Simulation summary

ωB97X-D3(BJ) run on the product complex of the gas-phase protolysis Rh(MeCp)(chd) + CH3CH2OH → Rh(CH3CH2O)(chd) + MeCpH, singlet; MeCpH: 1-methylcyclopentadiene, chd: 1,3-cyclohexadiene finished: interatomic distance R(Rh-C) for the bond cleaved during the reaction = 2.23 Å, Rh-C MBO (bond broken on reaction) = 0.99, interatomic distance R(H-O) for the bond cleaved during the reaction = 4.47 Å, H-O MBO (bond broken on reaction) = 0.00, r(Rh–O) for the bond made in the reaction = 1.96 Å, bond order (Mayer) of the Rh–O bond formed on going from reactants to products = 0.62